First-principles data

r2SCAN meta-GGA run on monoclinic HfO2 in P21/c, vacancy of Hf next to interstitial H, charge -1, at a 3-fold site of O, C1 symmetry, atom: the defect's O, with 1 O and 2 Hf as neighbours (remark: the structure may be metastable in r2SCAN; the structure changed as it relaxed) finished: on-site IFC along the stiffest principal axis (rest of the lattice fixed) = 30.1 eV/Å², on-site force constant along the intermediate principal axis (all other atoms fixed) = 17.9 eV/Å², smallest eigenvalue of the on-site force-constant matrix with all other atoms held fixed = 4.54 eV/Å²
r2SCAN meta-GGA run on 4H-SiC in P63mc, defect pair of a carbon self-interstitial and an interstitial hydrogen atom, 4H polytype, charge 0, Cs symmetry, atom: the defect's C, with 1 H, 1 C and 2 Si as neighbours finished: on-site IFC along the stiffest principal axis (rest of the lattice fixed) = 50.3 eV/Å², on-site force constant along the intermediate principal axis (all other atoms fixed) = 37.1 eV/Å², smallest eigenvalue of the on-site force-constant matrix with all other atoms held fixed = 35.6 eV/Å²